First-principles data

Zr2NbCo2 [Immm], +3.6% biaxial strain in the (001) plane; GGA-PBEsol (remark: without LO-TO splitting); highest-frequency Γ mode without LO–TO splitting 221 cm-1